Calculated properties

SevenNet-l3i5 (machine-learned potential) gives TaMo2N3 in P-3m1 a volume of 11 Å³ per atom.